Computed values

Crystal  System  Theory  Remark  Product-state energy with the free molecule plus empty glass as the zero of energy (negative = more stable) [eV]
amorphous hydrogenated silicon with 10 at.% hydrogen content (simulated as H12Si108)  reaction Si-Si + HCl → Si-Cl + H-Si of one molecule with one Si-Si bond, lowest found in a search over such bonds  rev-vdW-DF2 on r2SCAN+rVV10 geometries  the same calculation in r2SCAN+rVV10 missed its lab check on reaction energies; a learned potential made the glass; some cells of the glass have a lower form  -1.64